First-principles data

Compound, Space group, Theory, Result
Al10 Ru2 Yb1, "Cmcm, #63", r2SCAN meta-GGA, volume 16.0 Å^3/atom
La5 Sc4, "I4/mmm, #139", r2SCAN meta-GGA, Fermi-level density of states 1.36 per eV per atom
Ge3 Pd4 Sr2 Zn1, "P-4m2, #115", r2SCAN meta-GGA, volume-normalised absorption cross-section of a small spherical particle in water over 400–700 nm 34 μm²/μm³; volume-normalised absorption cross-section of a small spherical particle in water over 700–1350 nm 5.3 μm²/μm³
Ag3 Al4 Ca2 Sn1, "P-4m2, #115", r2SCAN meta-GGA, ε1 at 633 nm 3.9; imaginary relative permittivity (2nk) at 633 nm 22
Ba5 Hf2 N6, "P-1, #2", r2SCAN meta-GGA, mean atoms-in-molecules (AIM) charge on Ba 1.34 e; mean atoms-in-molecules (AIM) charge on Hf 2.15 e; mean atoms-in-molecules (AIM) charge on N -1.83 e
Ca1 Sb3, "P-1, #2", r2SCAN+rVV10, Ca-site Vzz 0.84 ×10²¹ V/m²; η of the EFG at Ca 0.89; magnitude of CQ(Ca) 0.828 MHz; highest pure quadrupole resonance frequency of calcium 0.162 MHz
H4 O12 S3 Sr1, "P-1, #2", r2SCAN with spin–orbit coupling, spin-splitting energy ΔE (VB) 0.00 meV; valence-band spin-splitting coefficient α 0.00 eV Å; spin splitting ΔCB 0.00 meV; linear spin-splitting coefficient of the conduction band 0.00 eV Å
Br6 In1 Li1 Np1, "P-31c, #163", r2SCAN+U, E above hull 114 meV atom⁻¹; density 4.44 g/cc
Mg3VI8, R-3m, r2SCAN+U+rVV10 shifted to the HSE06 gap, photon energy hν at the 1 per micron onset of direct absorption 4.52 eV; calculated blueshift of the absorption onset from the bandgap 0.72 eV; photon energy hν at the 10 per micron onset of direct absorption 5.18 eV; direct absorption coefficient at 589 nm 0.00 per μm; ideal solar cell efficiency for a 0.5 μm thick absorber with direct absorption only 0.0 %
C1 Cl1 Na3 O3, "R-3c, #167", r2SCAN meta-GGA, non-SOC r2SCAN band gap 4.95 eV
BaAu5, R32, r2SCAN meta-GGA, N(EF) including spin-orbit coupling 0.28 per eV per atom
Bi1 In2 Mn1 S6, "P-1, #2", r2SCAN shifted to the HSE06 gap, index of refraction at 589 nm along a principal axis tilted 44° from b 2.83; refractive index at 589 nm in a direction 42° from the a axis 3.15; refractive index at 589 nm in a direction 48° from the a axis 3.33